Simulation summary

With r²SCAN, we obtain for an O atom (bonded to 1 In, 1 Ga and 1 Zn; 2.03 Å from the defect) at interstitial H (charge +1; as a hydroxyl; nearest metals Zn at 2.4 Å, Zn at 2.5 Å, In at 2.7 Å, Ga at 2.7 Å and Zn at 2.8 Å) in a-InGaZnO<sub>4</sub> (cooling rate 3 K/ps) (remark: not checked against measurements; a learned potential made the glass; includes a lasting rearrangement of the glass; without the cell's charged background, about 0.2 eV higher per unit of positive charge; with the core hole its sign may differ) an O 1s binding energy shift in the initial-state approximation, relative to the O mean in the pristine film of 0.10 eV and a ΔE<sub>B</sub>(O 1s, initial state) with respect to the same site in the defect-free cell of 0.04 eV.